Computed values

- HfCu2Al in P63/mmc, no. 194, neutral Cu_i center, 32-atom supercell, referenced to the pure elements: AM05 (remark: doubtful: it includes the strain energy of another functional's geometry) defect formation enthalpy ΔHf 0.05 eV
- Pd4CuIn in C2/m, no. 12, neutral Cu_Pd center (next to 2 Cu, 3 In and 7 Pd), 36-atom supercell, referenced to the pure elements: DFT-LDA (remark: doubtful: it includes the strain energy of another functional's geometry) defect formation enthalpy ΔHf 0.41 eV
- Mg6GaSn in P4/mmm, no. 123, neutral C_i center, 32-atom supercell, referenced to the pure elements: GGA-PBEsol defect formation enthalpy ΔHf 0.69 eV
- AgCu6 in R-3, no. 148, neutral Cu_Ag center, Cu-rich case, periodic cell with 28 atoms: r²SCAN defect formation enthalpy ΔHf 0.13 eV
- Sr2IrGe in Amm2, no. 38, neutral V_Sr center (next to 4 Ge and 3 Ir), 32-atom supercell, referenced to the pure elements: GGA-PBEsol defect formation enthalpy ΔHf 2.21 eV
- Mg7Zn in P-6m2, no. 187, neutral Mg_Zn center, Zn-rich case, periodic cell with 48 atoms: GGA-PBEsol defect formation enthalpy ΔHf 0.01 eV
- Hf2GeAs3 in P-4m2, no. 115, neutral V_As center (5-fold site), 24-atom supercell, referenced to the pure elements: HSE (remark: doubtful: it includes the strain energy of another functional's geometry) defect formation enthalpy ΔHf 2.31 eV
- Y5Sb3 in P63/mcm, no. 193, neutral V_Sb center, Sb-rich case, periodic cell with 32 atoms: r2SCAN+SOC (remark: doubtful: it includes the strain energy of another functional's geometry) defect formation enthalpy ΔHf 4.40 eV
- Nb2BGe in P63/mmc, neutral Ge-on-B antisite, 32-atom cell, from the pure elements: r²SCAN (remark: doubtful) defect formation enthalpy ΔHf 2.49 eV
- V3P in I-4, no. 82, neutral C_i center, 32-atom supercell, referenced to the pure elements: PET-OMat-S (machine-learned potential) defect formation enthalpy ΔHf 1.05 eV
- Ba2InGa3 in Fmmm, no. 69, neutral In_Ga center (site 1 of 2), 24-atom supercell, referenced to the pure elements: GGA-PBEsol defect formation enthalpy ΔHf 0.15 eV
- MgZn7O8 in Cm, no. 8, neutral V_O center (site 8 of 8), 32-atom supercell, referenced to the pure elements: MACE-MPA-0 (machine-learned potential) defect formation enthalpy ΔHf 4.35 eV
- V15Rh in Pm-3m, no. 221, neutral C_i center, V-rich case, periodic cell with 32 atoms: PET-OMat-S (machine-learned potential) defect formation enthalpy ΔHf -0.53 eV
- LaRhNiSnAs in P4/nmm, no. 129, neutral V_As center, 30-atom supercell, referenced to the pure elements: GGA-PBEsol defect formation enthalpy ΔHf 3.39 eV
- HfZrCTe in P-3m1, no. 164, neutral Hf_Zr center, 32-atom supercell, referenced to the pure elements: OFR2 (remark: doubtful: it includes the strain energy of another functional's geometry) defect formation enthalpy ΔHf 0.21 eV
- Mg2YSnN in P4/mmm, no. 123, neutral Sn_Mg center, 30-atom supercell, referenced to the pure elements: BEEF-vdW (remark: doubtful: it includes the strain energy of another functional's geometry) defect formation enthalpy ΔHf 2.19 eV
- CoPS in Pmn21, no. 31, neutral Co_S center, 24-atom supercell, referenced to the pure elements: r²SCAN defect formation enthalpy ΔHf 3.74 eV
- Ta6NbN7 in Amm2, no. 38, neutral N_i center, 28-atom supercell, referenced to the pure elements: vdW-DF3-opt2 (remark: doubtful: it includes the strain energy of another functional's geometry) defect formation enthalpy ΔHf 4.92 eV
- In7As6Sb in P1, no. 1, neutral V_In center (site 6 of 7), 28-atom supercell, referenced to the pure elements: GGA-PBEsol defect formation enthalpy ΔHf 2.51 eV
- ScHf3Al8 in P3m1, neutral N interstitial, 36-atom cell, from the pure elements: GGA-PBEsol defect formation enthalpy ΔHf -0.94 eV
- layered LiRhO2, neutral Rh_Li center, 28-atom supercell, referenced to the pure elements: HSE defect formation enthalpy ΔHf 5.53 eV
- CdHgZnTe3 in P3m1, no. 156, neutral V_Te center (site 1 of 6), 36-atom supercell, referenced to the pure elements: HSE defect formation enthalpy ΔHf 2.02 eV
- HfSnS2Te2 in P3m1, neutral Te-on-Sn antisite (next to 6 Te), 36-atom cell, from the pure elements: rev-vdW-DF2 (remark: doubtful: it includes the strain energy of another functional's geometry) defect formation enthalpy ΔHf 0.46 eV
- VTa2NbC4 in I-4m2, no. 119, neutral vanadium-on-tantalum antisite defect (site 1 of 2), 32-atom supercell, referenced to the pure elements: HSE (remark: doubtful: it includes the strain energy of another functional's geometry) defect formation enthalpy ΔHf 0.59 eV
- V3FeGaSe8 in R3m, no. 160, neutral v_V center, 26-atom supercell, referenced to the pure elements: r2SCAN+rVV10 (remark: doubtful: it includes the strain energy of another functional's geometry) defect formation enthalpy ΔHf 3.14 eV
- Ga3PAs2 in P3m1, neutral Ga vacancy (site 4 of 6), 36-atom cell, from the pure elements: GGA-PBEsol (remark: doubtful) defect formation enthalpy ΔHf 2.94 eV
- Cs4Ag2PBi in Amm2, no. 38, neutral Cs_i center, 32-atom supercell, referenced to the pure elements: HSE (remark: doubtful: it includes the strain energy of another functional's geometry) defect formation enthalpy ΔHf 2.32 eV
- TaNbPd in P4/nmm, no. 129, neutral Nb_Ta center, 24-atom supercell, referenced to the pure elements: HSE (remark: doubtful: it includes the strain energy of another functional's geometry) defect formation enthalpy ΔHf 0.14 eV
- Y2Ir4GaGe3 in P-4m2, no. 115, neutral Ga_Y center, 30-atom supercell, referenced to the pure elements: r²SCAN defect formation enthalpy ΔHf 3.84 eV
- Ca5In2 in C2/c, no. 15, neutral V_Ca center (13-fold site), In-rich case, periodic cell with 28 atoms: r²SCAN defect formation enthalpy ΔHf 1.24 eV
- LaRhAl11 in P-1, neutral Al vacancy (next to 8 Al and 2 Rh), 26-atom cell, from the pure elements: MS1 (remark: doubtful: it includes the strain energy of another functional's geometry) defect formation enthalpy ΔHf 0.38 eV
- ScNbGe in I4/mmm, neutral Ge-on-Sc antisite, 30-atom cell, from the pure elements: GGA-PBEsol defect formation enthalpy ΔHf 2.47 eV